DFT results

When TaNb2MoC2 (space group P3m1, trigonal) is calculated with optPBE-vdW, the near-Fermi-level density of states (DOS, window half-width ≈ 0.4 eV) is 0.393 states/eV per atom.
When Co substituting for Ni in L10 NiCu (space group P4/mmm) (1 in 16) is calculated with DFT-r2SCAN, the near-Fermi-level density of states (DOS, window half-width ≈ 0.4 eV) is 1.096 states/eV per atom, the spin polarization ratio near the Fermi energy is -48.73 % and the maximum atom-resolved spin moment is 2.101 μ_B.
We ran DFT-PBEsol on a neutral vacant Te site (4-fold site) in Sc4SbTe4 (space group C2/m, monoclinic) (27 atoms per supercell) and found that its near-Fermi-level density of states (DOS, window half-width ≈ 0.4 eV) is 0.504 states/eV per atom.
We ran HISS on neutral antisite Zn on the Al sublattice in Ag3Zn3Al (space group P63/m, hexagonal) (28 atoms per supercell) (remark: doubtful) and found that its near-Fermi-level density of states (DOS, window half-width ≈ 0.4 eV) is 0.185 states/eV per atom.
When Pt4Cu3Sn (space group I4/mmm, tetragonal) is calculated with BEEF-vdW, the near-Fermi-level density of states (DOS, window half-width ≈ 0.4 eV) is 0.358 states/eV per atom.
When Ta5CN4 (space group P-6m2, hexagonal) is calculated with TPSS, the near-Fermi-level density of states (DOS, window half-width ≈ 0.4 eV) is 0.318 states/eV per atom.
We ran DFT-r2SCAN on a neutral vacant Mo site (site 2 of 2) in Ta4Mo3 (space group I4/mmm, tetragonal) (35 atoms per supercell) and found that its near-Fermi-level density of states (DOS, window half-width ≈ 0.4 eV) is 0.881 states/eV per atom.
We ran DFT (LDA) on a Sn dopant on an As site in ordered ScP0.25As0.25Sb0.5 (space group P2/m, monoclinic) (sublattice concentration 1/4) and found that its near-Fermi-level density of states (DOS, window half-width ≈ 0.4 eV) is 0.281 states/eV per atom.
We ran DFT-r2SCAN on a Cu dopant on a Ni site (next to 3 Co, 2 Fe and 7 Ni) in FeCo7Ni4 (space group Cm, monoclinic) (sublattice concentration 1/12) and found that its near-Fermi-level density of states (DOS, window half-width ≈ 0.4 eV) is 0.889 states/eV per atom, its spin polarization ratio near the Fermi energy is -67.07 %, its net μ_spin per cell is 55.03 μ_B and its maximum atom-resolved spin moment is 2.955 μ_B.
When Ca substituting for In in rock-salt InP (space group Fm-3m) (1 in 16) is calculated with r²SCAN+SOC, the near-Fermi-level density of states (DOS, window half-width ≈ 0.4 eV) is 0.464 states/eV per atom.
We ran rVV10 on a neutral vacant Pt site (site 3 of 4) in ordered Zr0.25Ti0.75PtSi (space group Pm, monoclinic) (24 atoms per supercell) and found that its near-Fermi-level density of states (DOS, window half-width ≈ 0.4 eV) is 0.506 states/eV per atom.
When Sc2Rh5ZnB2 (space group P4/mbm) is calculated with DFT-HSE06, the near-Fermi-level density of states (DOS, window half-width ≈ 0.4 eV) is 0.260 states/eV per atom.
We ran DFT-r2SCAN on Fe2Pt4Ni3 (space group C2/m) and found that its near-Fermi-level density of states (DOS, window half-width ≈ 0.4 eV) is 0.773 states/eV per atom, its spin polarization ratio near the Fermi energy is -58.24 % and its maximum atom-resolved spin moment is 3.287 μ_B.
We ran DFT (LDA) on an I dopant on a S site (3-fold site) in Bi3S4 (space group R-3m, rhombohedral) (sublattice concentration 1/16) and found that its near-Fermi-level density of states (DOS, window half-width ≈ 0.4 eV) is 0.373 states/eV per atom.
We ran optB88-vdW on a Se dopant on a N site in Hf6N2O (space group P-31m, trigonal) (sublattice concentration 1/6) and found that its near-Fermi-level density of states (DOS, window half-width ≈ 0.4 eV) is 0.627 states/eV per atom.
We ran DFT-r2SCAN on the neutral N self-interstitial in CrTi2NbN4 (space group R3m, rhombohedral) (32 atoms per supercell) and found that its near-Fermi-level density of states (DOS, window half-width ≈ 0.4 eV) is 0.354 states/eV per atom, its spin polarization ratio near the Fermi energy is 10.07 % and its maximum atom-resolved spin moment is 2.347 μ_B.
When a neutral H interstitial in Pt5S5Se3Te2 (space group P3m1) (45-atom cell) is calculated with rVV10, the near-Fermi-level density of states (DOS, window half-width ≈ 0.4 eV) is 0.281 states/eV per atom.
We ran r²SCAN+rVV10 on a Ca dopant on a Mg site (13-fold site) in Mg5Pd2Cu (space group Pbam, orthorhombic) (sublattice concentration 1/20) and found that its near-Fermi-level density of states (DOS, window half-width ≈ 0.4 eV) is 0.326 states/eV per atom.
We ran MVS on a neutral vacant Se site (next to 3 Zr) in LiZrMn2Se6 (space group P-3m1, trigonal) (30 atoms per supercell) and found that its near-Fermi-level density of states (DOS, window half-width ≈ 0.4 eV) is 0.462 states/eV per atom, its spin polarization ratio near the Fermi energy is 64.78 % and its maximum atom-resolved spin moment is 3.939 μ_B.
We ran DFT (LDA) on Li substituting for Ag in Mg3Ag2Ga9 (space group Immm) (16.7% Li) and found that its near-Fermi-level density of states (DOS, window half-width ≈ 0.4 eV) is 0.300 states/eV per atom.
When an Al dopant on a Si site in CdSiAs2 (space group P-4m2, tetragonal) (sublattice concentration 1/8) is calculated with DFT-HSE06, the near-Fermi-level density of states (DOS, window half-width ≈ 0.4 eV) is 0.234 states/eV per atom.
We ran DFT-r2SCAN on Ni6Fe4CoPt (space group P1) and found that its near-Fermi-level density of states (DOS, window half-width ≈ 0.4 eV) is 0.755 states/eV per atom, its spin polarization ratio near the Fermi energy is -62.87 %, its maximum atom-resolved spin moment is 3.063 μ_B and its mixing enthalpy with respect to Cm Ni3Fe2Co and Cm Ni3Fe2Pt is 4.989 meV per atom.
When neutral antisite Hf on the Zr sublattice in ordered Hf0.5Zr0.5NbN2 (space group P-6m2, hexagonal) (32 atoms per supercell) is calculated with DFT-HSE06, the near-Fermi-level density of states (DOS, window half-width ≈ 0.4 eV) is 0.299 states/eV per atom.
We ran DFT-HSE06 on an Au dopant on a Pd site (site 1 of 2) in D024 TiPd3 (space group P63/mmc, hexagonal) (8.33% Au doping) and found that its near-Fermi-level density of states (DOS, window half-width ≈ 0.4 eV) is 0.376 states/eV per atom.
When Y4Ir7Ge6 (space group Im-3m, cubic) is calculated with AM05, the near-Fermi-level density of states (DOS, window half-width ≈ 0.4 eV) is 0.389 states/eV per atom.
When a Ru dopant on a Co site (site 2 of 3) in YbCo3 (space group R-3m, rhombohedral) (11.1% Ru doping) is calculated with DFT-PBEsol (remark: doubtful), the near-Fermi-level density of states (DOS, window half-width ≈ 0.4 eV) is 2.623 states/eV per atom and the net μ_spin per cell is 11.52 μ_B.
When neutral antisite Cu on the Pt sublattice (next to 4 Cu and 8 Pt) in Pt3Cu2 (space group P4/m, tetragonal) (30 atoms per supercell) is calculated with DFT-PBEsol, the near-Fermi-level density of states (DOS, window half-width ≈ 0.4 eV) is 0.977 states/eV per atom.
We ran DFT-HSE06 on a neutral Cu-on-Rh antisite in Rh2CuAl8 (space group C2/m) (33-atom cell) and found that its near-Fermi-level density of states (DOS, window half-width ≈ 0.4 eV) is 0.221 states/eV per atom.
When FeCo2PdNi4 (space group P-4m2, tetragonal) is calculated with DFT-PBEsol, the near-Fermi-level density of states (DOS, window half-width ≈ 0.4 eV) is 1.137 states/eV per atom, the spin polarization ratio near the Fermi energy is -57.39 % and the maximum atom-resolved spin moment is 2.670 μ_B.
When Pb substituting for Nb in δ′-NbN (space group P63/mmc) (1 in 18) is calculated with r²SCAN+SOC, the near-Fermi-level density of states (DOS, window half-width ≈ 0.4 eV) is 0.238 states/eV per atom.
When the neutral Br self-interstitial in YbBi2O4Br (space group P4/mmm, tetragonal) (32 atoms per supercell) is calculated with r²SCAN+rVV10, the near-Fermi-level density of states (DOS, window half-width ≈ 0.4 eV) is 0.360 states/eV per atom.
When neutral antisite W on the Ru sublattice (site 2 of 8) in ordered W0.75Mo0.25Ru3 (space group Pmm2, orthorhombic) (32 atoms per supercell) is calculated with r²SCAN+SOC, the near-Fermi-level density of states (DOS, window half-width ≈ 0.4 eV) is 0.907 states/eV per atom.